{"formula": "[Cr(C₄H₅O₆)(H₂O)₄]2+ cation in aqueous media", "case": "octahedral, quartet, ligand bound by 1 alcohol OH and 1 carboxyl O, protonated at alcohol O, carboxyl O and coordinated alcohol O; ligand, in any protonation state: L-tartrate", "xc": "B3LYP-D4/C-PCM with 12 explicit outer waters", "mean Cr–O_carboxyl distance [Å]": 1.969, "mean bond length from Cr to the ligand's alcohol OH [Å]": 1.996, "⟨r(Cr–OH2)⟩ [Å]": 1.995, "H-bond count with outer waters (solute as donor)": 9, "number of H-bonds accepted from outer-shell waters": 3}
{"formula": "aqueous [Cr(C3H3O4)(H2O)4]²⁺", "case": "octahedral, quartet, ligand bound by 2 carboxyl O, protonated at carboxyl O; ligand, in any protonation state: malonate", "xc": "B3LYP-D4/C-PCM with 12 explicit outer waters", "mean Cr–O_carboxyl distance [Å]": 1.954, "⟨r(Cr–OH2)⟩ [Å]": 1.998, "H-bond count with outer waters (solute as donor)": 9, "number of H-bonds accepted from outer-shell waters": 2}